H-covered Si(001)-2×1 with rebonded SB steps, reaction SiCl4(g) + H* → SiCl3* + HCl(g) (exchange with a surface group; the two bonds swap partners) at a surface Si atom that is rebonded to a step, 4.73 nm² cell / rev-vdW-DF2//r2SCAN+rVV10 (remark: not checked against measurements; a lower path may exist) / activation energy from the adsorbed state 1.79 eV / apparent barrier referenced to separated reactants 1.43 eV / activation energy of the reverse reaction starting from the adsorbed products 1.40 eV / E_a,overall incl. desorption (largest energy increase from any state to a later one) 1.79 eV
amorphous SiO2 with 4.1×10¹⁴ OH/cm², reaction AcOH → OAc* + H* (by O-H scission, opening one of the surface's Si-O bonds; AcOH = acetic acid), 1.45 nm² supercell / ωB97M-V//r2SCAN+rVV10 (remark: r2SCAN+rVV10 missed its lab check on barriers; a lower path may exist; one patch of a glass that a learned potential made; the slab has a lower form) / activation barrier from the adsorbed state 1.54 eV / transition-state energy referenced to the reactants at infinite separation 0.48 eV